DFT results

* amorphous H₁₂Si₁₀₈ (a-Si:H, 10 at.% H), reaction Si-Si + H2S → Si-SH + H-Si of one molecule with one Si-Si bond, at one 2.41 Å bond picked as typical, with the attacked Si bonded to 4 Si, and the leaving Si to 4 Si at angles of 90°, 107° and 118° to the bond: PBE0-D3(BJ) on r2SCAN+rVV10 geometries (remark: the same calculation in r2SCAN+rVV10 missed its lab check on reaction energies; a learned potential made the glass; some cells of the glass have a lower form) reaction energy (from the free gas and the empty glass, negative if favourable) -0.68 eV